Calculated properties

[RPBE] arsenic dangling bond backed by two Ga atoms and one As atom, near an Al2O3/GaAs(001) (As-terminated) interface, 1.6 Å into the GaAs from interface 2, the lower As-terminated (001) face of GaAs against Al2O3, total charge 0, reaction: As-H + H2O → As-OH + H2 (remark: one path at one site in one model; a route with other bond changes is lower; an end point may not be fully relaxed; more than one step, with one saddle converged; a lower spin state wasn't relaxed; not checked against measurements): relative energy of the transition structure (zero: neutral passivated defect alone + gaseous H2O) = 2.70 eV
[r²SCAN] Si(001)/SiO2 interface, model 3, Si dangling bond (backed by three Si, a centre of the Pb family) near the interface, 0.9 Å into the Si from interface 1, total charge 0, reaction: Si-H + H2O → Si-OH + H2 (remark: one path at one site in one model; not checked against measurements): relative energy of the transition structure (zero: neutral passivated defect alone + gaseous H2O) = 1.31 eV, final-state energy relative to the isolated neutral passivated site and gas-phase H2O = -0.48 eV